DFT results

Holes in zinc-blende BP (F-43m) was studied in HSE06+SOC, where its Seebeck coefficient at 900 K (doping 1e+18 per cm³) equals 660 μV/K, its Seebeck coefficient at 900 K (doping 1e+19 per cm³) equals 462 μV/K, its Seebeck coefficient at 900 K (doping 1e+20 per cm³) equals 268 μV/K and its Seebeck coefficient at 900 K (doping 1e+21 per cm³) equals 101 μV/K.